Calculated properties

α-cristobalite SiO2(101) with 4.9 single silanols per nm², band of the Si-O stretch of OH bonded to Si (mixed with the bend of OH bonded to Si; motion of the slab's own bonds; 5 modes per cell) at the reacting site before the step O-H* + HfCl4 → O-HfCl3* + HCl, 1.6 nm² cell by r2SCAN+rVV10 (remark: not checked against measurements) => surface-normal component of the infrared intensity per cell 540 km/mol
Si(001)-(2×1):H surface (termination intact outside the sites involved), band of the rock of GeH3 bonded to Ge (4 modes per cell) at the reacting site after the step Ge2H6(g) → GeH3* + GeH3* (at neighbouring atoms of two dimers in one row (bare Ge and bare Ge)), cell area 2.4 nm² by r2SCAN+rVV10 (remark: not checked against measurements; this method's intensities are noisy on Si and Ge, and weak ones by twofold or more; the product may have lower forms) => surface-normal component of the infrared intensity per cell 2.8 km/mol